Zr4InSiC2 [P-6m2]
functional: r²SCAN
density of states within about 0.2 eV of the Fermi level: 0.360 states/eV per atom

Ni7VGe2 [No. 139], external pressure of 2 GPa
functional: AM05
density of states within about 0.2 eV of the Fermi level: 0.421 states/eV per atom

Ni3Hf [No. 59]
functional: r2SCAN-L
density of states within about 0.2 eV of the Fermi level: 0.469 states/eV per atom

FeW4 [No. 87]
functional: r2SCAN+SOC
density of states within about 0.2 eV of the Fermi level: 0.539 states/eV per atom
largest spin moment on one atom: 2.545 μB
largest orbital moment on one atom, in size: 0.155 μB

Pb2SnLa6 [No. 38]
functional: r²SCAN
density of states within about 0.2 eV of the Fermi level: 0.903 states/eV per atom

Co2Ru2TiHfSc2 [No. 99], +3.38% shear deformation between [001] and [110]
functional: r²SCAN
density of states within about 0.2 eV of the Fermi level: 0.394 states/eV per atom
spin polarisation near the Fermi level: 38.84 %
largest spin moment on one atom: 1.238 μB
energy relative to the unstrained cell: 3.757 meV/atom
shear stress: 2.344 GPa

MgMnRu4Ga2 [P4/mmm]
functional: GAM
remark: doubtful
density of states within about 0.2 eV of the Fermi level: 0.810 states/eV per atom
spin polarisation near the Fermi level: 42.01 %
largest spin moment on one atom: 3.383 μB

EuCuBi [P63/mmc]
functional: GGA-PBEsol
remark: doubtful: the average over energy may be far from the value at the Fermi level itself, and can even change the other way
density of states within about 0.2 eV of the Fermi level: 1.406 states/eV per atom
spin polarisation near the Fermi level: 96.09 %

MoTa2S5Se [No. 8]
functional: rVV10
density of states within about 0.2 eV of the Fermi level: 0.653 states/eV per atom

Lu3O [No. 193]
functional: r2SCAN+SOC
density of states within about 0.2 eV of the Fermi level: 0.852 states/eV per atom

Ir5Ta [No. 12], at the lattice parameters of TaPt5
functional: r2SCAN+rVV10
density of states within about 0.2 eV of the Fermi level: 0.862 states/eV per atom

L12 InNi3, +3.6% shear deformation between [110] and [001]
functional: WC
density of states within about 0.2 eV of the Fermi level: 1.183 states/eV per atom
mean Fermi velocity: 2.141 10⁵ m/s
spin polarisation near the Fermi level: -29.81 %
largest spin moment on one atom: 0.178 μB

Pt5Ir [No. 12]
functional: HSE12
density of states within about 0.2 eV of the Fermi level: 0.819 states/eV per atom

Co2SrSiGe [No. 107]
functional: PBEsol+SOC
density of states within about 0.2 eV of the Fermi level: 0.452 states/eV per atom

CuPd [No. 123], at the lattice parameters of AuCu
functional: HSE
density of states within about 0.2 eV of the Fermi level: 0.305 states/eV per atom
mean Fermi velocity: 10.09 10⁵ m/s

CuPdCa2P2 [No. 187], (0001) biaxial strain, ε = -1%
functional: OFR2
density of states within about 0.2 eV of the Fermi level: 0.204 states/eV per atom
energy relative to the unstrained cell: 3.282 meV/atom
mean in-plane stress, positive in tension: -2.663 GPa

PdCaP [No. 194], (10-10) biaxial strain, ε = +1%
functional: rMS-RPBEl
density of states within about 0.2 eV of the Fermi level: 0.543 states/eV per atom
energy relative to the unstrained cell: 1.721 meV/atom
mean in-plane stress, positive in tension: 1.339 GPa

PdMnCo2 [No. 129]
functional: LDA
density of states within about 0.2 eV of the Fermi level: 1.416 states/eV per atom
spin polarisation near the Fermi level: -5.13 %
shear modulus (Hill average): 84.91 GPa
Young's modulus (Hill average): 226.7 GPa
elastic constant C11: 293.3 GPa
elastic constant C12: 170.0 GPa

TiMoSe4 [Cmm2], on the lattice of WMoSe4
functional: r2SCAN+rVV10
density of states within about 0.2 eV of the Fermi level: 0.517 states/eV per atom

InCuSb [No. 107], at the lattice parameters of AgInSb
functional: HSE03
density of states within about 0.2 eV of the Fermi level: 0.394 states/eV per atom

Al6MoTi [No. 12]
functional: revTPSS
density of states within about 0.2 eV of the Fermi level: 0.233 states/eV per atom

Fe2NbZr2 [No. 71]
functional: BEEF-vdW
density of states within about 0.2 eV of the Fermi level: 1.051 states/eV per atom

B2 GaRu, (001) biaxial strain, ε = -1.5%
functional: LDA
density of states within about 0.2 eV of the Fermi level: 0.866 states/eV per atom
mean Fermi velocity: 4.951 10⁵ m/s

RuCuAl4 [C2/m]
functional: GGA-PBEsol
density of states within about 0.2 eV of the Fermi level: 0.222 states/eV per atom